Computed values

In5As3Sb2 in Imm2
functional: DFT-r2SCAN
remark: doubtful: two programs disagree under PBEsol
ρ_calc: 5.574 g/cc

Mg3PtAl3Si2 in P-62m
functional: DFT-r2SCAN
ρ_calc: 4.359 g/cc
mean nearest-neighbour distance: 2.614 Å
unit-cell parameter a: 6.669 Å
c: 4.006 Å
mean distance between the platinum site and the 9 closest atoms: 2.629 Å